amorphous indium gallium zinc oxide with an atomic ratio of In:Ga:Zn = 4:2:3, O atom (bonded to 3 In; 2.53 Å from the defect) at an O vacancy holding two H (charge 0; as two H on metals; the missing O was bonded to 1 In, 1 Ga and 2 Zn; nearest metals Ga at 1.6 Å, Zn at 1.9 Å, In at 2.5 Å, Zn at 2.7 Å and Zn at 3.4 Å)
functional: HSE06 on r2SCAN geometries
remark: such values missed their lab check; a learned potential made the glass; the sign means little, as η is near 1
quadrupole coupling C_Q of ¹⁷O: -4.39 MHz

non-crystalline In-Ga oxide of metal composition In:Ga = 1:5, O atom (bonded to 1 In and 2 Ga; 3.63 Å from the defect) at an O vacancy holding one H (charge -1; as H on metal; the missing O was bonded to 1 In and 2 Ga; nearest metals Ga at 1.3 Å, Ga at 1.8 Å, In at 2.4 Å, Ga at 3.1 Å and Ga at 3.6 Å)
functional: HSE06 on r2SCAN geometries
remark: such values missed their lab check; a learned potential made the glass; the structure isn't a minimum in HSE06; it may ionize in a larger cell; metals trap two of the electrons, and in HSE06 such forms are almost never as stable as charge +1
quadrupole coupling C_Q of ¹⁷O: 4.98 MHz